Computed values

When O⁺ fragment ion production via e⁻ + MoO2ClI → MoOClI + O⁺ + 2e⁻ in the gas phase is calculated with r²SCAN-D4//ωB97X-D3(BJ) (remark: not checked against measurements), the reaction threshold energy from thermochemistry at 0 K is 20.05 eV.